the aqueous cleavage of the Si-O bond of Si(CH2SiH3)(OH)2-OSiH3 (a cluster model of a low-k film or a silane's monolayer) by HF, 3 further explicit waters, etchant at 1 mol/L, an alternative to the lowest path found, associative path; PBE0-D3(BJ)/SMD//B3LYP-D4 (remark: this method missed its lab check); maximum Gibbs energy rise from the reactants or any minimum to a later transition state at 25 °C 69.2 kJ/mol